DFT results

- alpha-quartz SiO₂ [P3₂21, trigonal], F interstitial defect complexed with C substituting for Si, net spin 1 μB at charge -2 and 0 μB at charge -3: HISS (remark: it has rearranged away from the named sites; a lower electronic state was found; the pair isn't bound at some charges; an unsure charge correction; one vibration describes it poorly; such values missed their lab check) Huang Rhys factor (charge -2, from the geometry of charge -3) 91, effective phonon energy (charge -2, along the -2/-3 configuration coordinate) 40 meV, Huang Rhys factor (charge -3, from the geometry of charge -2) 76, effective phonon energy (charge -3, along the -2/-3 configuration coordinate) 43 meV